DFT results

Calculations on the (001) face of ZnTa₂O₆ (C2, No. 5) (17.5 Å thick film) with HSE06@PBE yield an E_vac − E_VBM of 7.35 eV. With PBE+U+D3(BJ), we obtain for the (110) surface of Cu4OS (P-43m) (6.4 Å film) an E_vac − E_VBM of 5.12 eV. With r²SCAN, we obtain for an atomically thin sheet of MoPBr (remark: doubtful) an E_vac − E_VBM of 3.55 eV. With revPBE, we obtain for the (100) face of KLaPdO₃ (C2/m, No. 12) (19.6 Å thick film) an E_vac − E_VBM of 2.73 eV. With GGA-PBEsol, we obtain for the (001) face of Sc₂InN₃ (Immm, No. 71) (14.4 Å thick film) an E_vac − E_VBM of 3.72 eV. With GGA-PBE, we obtain for the (110) face of zinc-blende HfC (3.6 Å thick film) an E_vac − E_VBM of 3.77 eV. Calculations on a (001) film of SiO2 (about 9 Å thick, with Se for the outermost O) with r²SCAN yield an E_vac − E_VBM of 6.77 eV. Calculations on the (11-20) face of CdZnSSe (P3m1, No. 156) (6.2 Å thick film) with GGA-PBE yield an E_vac − E_VBM of 5.98 eV. Calculations on the (11-20) face of Pb₂SSe (R-3m, No. 166) (8.5 Å thick film) with PBE+rVV10L yield an E_vac − E_VBM of 4.65 eV. Calculations on an atomically thin sheet of Zr₂SSe₃ (Cm, No. 8) (3 layers thick) with LDA (remark: doubtful) yield an E_vac − E_VBM of 5.89 eV. With HSE06@PBE, we obtain for the (010) surface of Ta2O5 (Cmmm) (13.1 Å film) an E_vac − E_VBM of 6.85 eV. With r²SCAN, we obtain for the (11-20) surface of MgSiN2 (R-3m) (8.5 Å film) an E_vac − E_VBM of 4.81 eV. With r²SCAN, we obtain for an atomically thin sheet of WMoS₂Se₂ (Pm, No. 6) (3 layers thick) (remark: doubtful) an E_vac − E_VBM of 5.93 eV. With PBEsol+D3(BJ), we obtain for the (11-20) surface of wurtzite CdTe (P63mc) (7.0 Å film) an E_vac − E_VBM of 5.47 eV. Experimentally, CdTe (phase not stated) has an ionisation energy of 5.78 eV (photothreshold). With PBE+D3(BJ), we obtain for the (110) face of 3C-SiC (F-43m, No. 216) (H-passivated thin film, t = 9.2 Å) an E_vac − E_VBM of 5.11 eV. Calculations on an atomically thin sheet of HfNBr (Pmmn, No. 59) (3 layers thick) with r2SCAN+rVV10 yield an E_vac − E_VBM of 6.39 eV. With GGA-PBE, we obtain for the (110) face of Si₃C₂Ge (C222₁, No. 20) (4.6 Å thick film) an E_vac − E_VBM of 4.21 eV. Calculations on the (110) face of chalcopyrite CdGeAs₂ (I-42d, No. 122) (8.4 Å thick film) with MS2 yield an E_vac − E_VBM of 5.10 eV. Calculations on the (11-20) surface of Si3Ge2Sn (P3m1) (6.0 Å film, hydrogen-capped) with GGA-PBEsol yield an E_vac − E_VBM of 4.72 eV. Calculations on the (010) face of Cs₄RbF₅ (C2/m, No. 12) (4.3 Å thick film) with GGA-PBE yield an E_vac − E_VBM of 5.34 eV. Calculations on an atomically thin sheet of GeSb₂Se₂Te₂ (R3m, No. 160) (1L nanosheet) with r²SCAN (remark: doubtful) yield an E_vac − E_VBM of 5.31 eV. With PBE+D3(BJ), we obtain for the (100) face of K₂MgCl₄ (I4/mmm, No. 139) (4.9 Å thick film) an E_vac − E_VBM of 6.57 eV. With PBE+D3(BJ), we obtain for an atomically thin sheet of Bi₂S₃ an E_vac − E_VBM of 6.38 eV. Calculations on an atomically thin sheet of LiBiCl₄ (C2/m, No. 12) (1L nanosheet) with RPBE+D3 yield an E_vac − E_VBM of 7.38 eV. With HSE06@PBE, we obtain for the (11-20) face of Mg₂SSe (R-3m, No. 166) (3.8 Å thick film) an E_vac − E_VBM of 5.99 eV. Calculations on the (0001) face of SnO₂ (P3₂21, No. 154) (10.4 Å thick film) with r2SCAN+rVV10 yield an E_vac − E_VBM of 7.49 eV. As measured, SnO2 (P42/mnm) has an ionisation energy of 7.9 eV. With LDA, we obtain for an atomically thin sheet of Mo₂S₃Se (C2/m, No. 12) (1L nanosheet) (remark: doubtful) an E_vac − E_VBM of 5.63 eV. Calculations on a sheet of Ga6Te3SeS2 with PBE+D4 (remark: doubtful) yield an E_vac − E_VBM of 5.62 eV. Calculations on an atomically thin sheet of LiOH (P4/nmm, No. 129) (2 layers thick) with r2SCAN+D4 yield an E_vac − E_VBM of 5.28 eV. Calculations on the (100) surface of Ag2BrI (C2/m) (12.8 Å film) with GGA-PBE (remark: doubtful: the cells may differ in a second way, such as a distortion that only some of them made, so their differences needn't come from the stated change) yield an E_vac − E_VBM of 5.41 eV. Calculations on the (11-20) surface of Al2PAs (R3m) (5.9 Å film) with LDA yield an E_vac − E_VBM of 5.63 eV. With revPBE, we obtain for an atomically thin sheet of WMoSe₂Te₂ (remark: doubtful) an E_vac − E_VBM of 5.28 eV.